Q: What does r2SCAN + SOC give for holes in MgSeO4 in Pnma?
A: The thermoelectric power at room temperature and a carrier density of 1e+18 cm⁻³ is 680 uV/K, the thermoelectric power at room temperature and a carrier density of 1e+19 cm⁻³ is 482 uV/K, the thermoelectric power at room temperature and a carrier density of 1e+20 cm⁻³ is 288 uV/K and the thermoelectric power at room temperature and a carrier density of 1e+21 cm⁻³ is 115 uV/K.